DFT results

## the reaction MoO(NH)* → MoO* + NH* on Mo/N-terminated β-Mo2N(001)
harmonic transition-state theory on optB88-vdW//rev-vdW-DF2 results
remark: the same calculation in rev-vdW-DF2 missed its lab check on barriers
log10 of the forward rate constant in s⁻¹ (200 °C): -4.8
log10 of the forward rate constant in s⁻¹ (300 °C): -1.7
log10 of the forward rate constant in s⁻¹ (400 °C): 0.5
log10 of the backward rate constant in s⁻¹ (300 °C, per site at unit coverages): 6.0

## conversion of adsorbed Ti(NH)Br$_3$ and adsorbed hydrogen into adsorbed Ti(NH)Br$_2$ and adsorbed HBr on N/Ti-terminated TiN(100)
harmonic transition-state theory on rev-vdW-DF2 results
remark: this method missed its lab check on barriers; freeing the products takes more than this barrier; a reactant or product has no intact minimum
log10 of the forward rate constant in s⁻¹ (200 °C, per site at unit coverages): -5.2
log10 of the forward rate constant in s⁻¹ (300 °C, per site at unit coverages): -1.8
log10 of the forward rate constant in s⁻¹ (400 °C, per site at unit coverages): 0.5

## the reaction MoO((CH3)3CN)* → MoO* + (CH3)3CN* on Mo(110)
harmonic transition-state theory on r²SCAN+rVV10//rev-vdW-DF2 results
remark: the same calculation in rev-vdW-DF2 missed its lab check on barriers; a ligand is bound by another atom than usual; no saddle, and the path may rise further
log10 of the forward rate constant in s⁻¹ (200 °C): 8.4
log10 of the forward rate constant in s⁻¹ (300 °C): 9.2
log10 of the forward rate constant in s⁻¹ (400 °C): 9.7

## the reaction TiCl2* + H* → TiCl* + HCl* on Al-terminated Al3Ti(110)
harmonic transition-state theory on r²SCAN+rVV10//rev-vdW-DF2 results
remark: the same calculation in rev-vdW-DF2 missed its lab check on barriers
log10 of the forward rate constant in s⁻¹ (200 °C, per site at unit coverages): -7.3
log10 of the forward rate constant in s⁻¹ (300 °C, per site at unit coverages): -3.4
log10 of the forward rate constant in s⁻¹ (400 °C, per site at unit coverages): -0.8
log10 of the backward rate constant in s⁻¹ (300 °C, per site at unit coverages): 12.1

## Al(CH$_3$)$_2$ClI* → Al(CH$_3$)$_2$I* + Cl* on Al/Sc-terminated Al$_3$Sc(111)
harmonic transition-state theory on r²SCAN+rVV10//rev-vdW-DF2 results
remark: the same calculation in rev-vdW-DF2 missed its lab check on barriers
log10 of the forward rate constant in s⁻¹ (200 °C): 8.6
log10 of the forward rate constant in s⁻¹ (300 °C): 9.2
log10 of the forward rate constant in s⁻¹ (400 °C): 9.7
log10 of the backward rate constant in s⁻¹ (300 °C, per site at unit coverages): 7.5

## dissociation of adsorbed CH$_3$C(CH$_2$)CH$_3$ into CH$_3$C(CH$_2$)CH$_2$* and H* on Si-terminated t-WSi$_2$(112) (tetragonal)
harmonic transition-state theory on RPBE//rev-vdW-DF2 results
log10 of the forward rate constant in s⁻¹ (200 °C): 10.0
log10 of the forward rate constant in s⁻¹ (300 °C): 10.7
log10 of the forward rate constant in s⁻¹ (400 °C): 11.2
log10 of the backward rate constant in s⁻¹ (300 °C, per site at unit coverages): 7.3
log10 of the reaction probability per collision from the gas (300 °C): -5.2

## CH$_3$N(CH$_3$)NH* decomposition to N(CH$_3$)$_2$* and NH* over the N-terminated (10$\bar{1}$1) facet of epsilon-TaN
harmonic transition-state theory on rev-vdW-DF2 results
remark: this method missed its lab check on barriers
log10 of the forward rate constant in s⁻¹ (200 °C): 11.3
log10 of the forward rate constant in s⁻¹ (300 °C): 11.8
log10 of the forward rate constant in s⁻¹ (400 °C): 12.1
log10 of the backward rate constant in s⁻¹ (300 °C, per site at unit coverages): -11.5

## reaction Cu(acac)2* → Cu(CH3C(O)CHC(CH2)O)(acac)* + H* on Al-terminated θ-CuAl2(001) precovered with 5.5 C2H5 per nm², 1.83 nm² cell, acac: acetylacetonate
harmonic transition-state theory on RPBE//rev-vdW-DF2 results
remark: the surface itself rearranges; it may split as it lands; the layer rearranges into a higher form than its reference, and a lower one may exist; may be too fast, as any rise to the separated fragments isn't counted; the reactant is unbound in this method, so this means little
log10 of the forward rate constant in s⁻¹ (200 °C): -37.1
log10 of the forward rate constant in s⁻¹ (300 °C): -29.1
log10 of the forward rate constant in s⁻¹ (400 °C): -23.5

## the reaction CCH2CHC* → CCHCHC* + H* on Ir(211)
harmonic transition-state theory on r²SCAN+rVV10//rev-vdW-DF2 results
remark: the same calculation in rev-vdW-DF2 missed its lab check on barriers
log10 of the forward rate constant in s⁻¹ (200 °C): 4.4
log10 of the forward rate constant in s⁻¹ (300 °C): 5.9
log10 of the forward rate constant in s⁻¹ (400 °C): 7.0
log10 of the backward rate constant in s⁻¹ (300 °C, per site at unit coverages): 1.8

## reaction Ru(PhEt)(chd)* → Ru(PhEt)* + chd* on Ru(0001) precovered with 7.5 NH per nm², 1.59 nm² cell, PhEt: ethylbenzene, chd: 1,3-cyclohexadiene
harmonic transition-state theory on optB88-vdW//rev-vdW-DF2 results
remark: the same calculation in rev-vdW-DF2 missed its lab check on clean surfaces' barriers; DFT didn't follow the whole path; may be too fast, as any rise to the separated fragments isn't counted
log10 of the forward rate constant in s⁻¹ (200 °C): -8.5
log10 of the forward rate constant in s⁻¹ (300 °C): -4.8
log10 of the forward rate constant in s⁻¹ (400 °C): -2.2
log10 of the reaction probability per collision from the gas (300 °C, if the layer doesn't block it): -12.8

## CNH$_2$* → CNH* + H* on Co/Si-terminated CoSi(100)
harmonic transition-state theory on optB88-vdW//rev-vdW-DF2 results
remark: the same calculation in rev-vdW-DF2 missed its lab check on barriers
log10 of the forward rate constant in s⁻¹ (200 °C): 6.6
log10 of the forward rate constant in s⁻¹ (300 °C): 7.7
log10 of the forward rate constant in s⁻¹ (400 °C): 8.6
log10 of the backward rate constant in s⁻¹ (300 °C, per site at unit coverages): 3.2

## Al–Br bond cleavage in Al(N(CH$_3$)$_2$)Br$_2$* to give Al(N(CH$_3$)$_2$)Br* and Br* on the Al-terminated γ-TiAl(110) surface
harmonic transition-state theory on rev-vdW-DF2 results
remark: this method missed its lab check on barriers
log10 of the forward rate constant in s⁻¹ (200 °C): 11.0
log10 of the forward rate constant in s⁻¹ (300 °C): 11.3
log10 of the forward rate constant in s⁻¹ (400 °C): 11.5
log10 of the backward rate constant in s⁻¹ (300 °C, per site at unit coverages): 11.6
log10 of the reaction probability per collision from the gas (300 °C): 0.0

## formation of cyclo[CH$_2$CH$_2$CHCHCH]* and H* from cyclo[CH$_2$CH$_2$CH$_2$CHCH]* on the Ni(111) facet
harmonic transition-state theory on optB88-vdW//rev-vdW-DF2 results
remark: the same calculation in rev-vdW-DF2 missed its lab check on barriers
log10 of the forward rate constant in s⁻¹ (200 °C): 9.4
log10 of the forward rate constant in s⁻¹ (300 °C): 10.0
log10 of the forward rate constant in s⁻¹ (400 °C): 10.5
log10 of the backward rate constant in s⁻¹ (300 °C, per site at unit coverages): 7.8
log10 of the reaction probability per collision from the gas (300 °C): 0.0

## reaction Rh(acac)3* + H* → Rh(acac)2* + Hacac* on Rh(111), Hacac: acetylacetone (enol), acac: acetylacetonate
harmonic transition-state theory on rev-vdW-DF2 results
remark: this method missed its lab check on barriers; only an estimate, as no saddle converged
log10 of the forward rate constant in s⁻¹ (200 °C, per site at unit coverages): -2.5
log10 of the forward rate constant in s⁻¹ (300 °C, per site at unit coverages): 0.4
log10 of the forward rate constant in s⁻¹ (400 °C, per site at unit coverages): 2.5
log10 of the backward rate constant in s⁻¹ (300 °C, per site at unit coverages): -8.4

## reaction Ni(PF3)* → Ni* + PF3* on Ni-terminated δ-Ni2Si(100) (axes b < a < c)
harmonic transition-state theory on optB88-vdW//rev-vdW-DF2 results
remark: the same calculation in rev-vdW-DF2 missed its lab check on barriers
log10 of the forward rate constant in s⁻¹ (200 °C): 5.0
log10 of the forward rate constant in s⁻¹ (300 °C): 6.3
log10 of the forward rate constant in s⁻¹ (400 °C): 7.3
log10 of the backward rate constant in s⁻¹ (300 °C, per site at unit coverages): 6.3

## *SiHCH3 → *SiCH3 + *H on C54-TiSi2(111) (Si-terminated)
harmonic transition-state theory on r²SCAN+rVV10//rev-vdW-DF2 results
remark: the same calculation in rev-vdW-DF2 missed its lab check on barriers
log10 of the forward rate constant in s⁻¹ (200 °C): 8.2
log10 of the forward rate constant in s⁻¹ (300 °C): 9.0
log10 of the forward rate constant in s⁻¹ (400 °C): 9.6
log10 of the backward rate constant in s⁻¹ (300 °C, per site at unit coverages): 9.1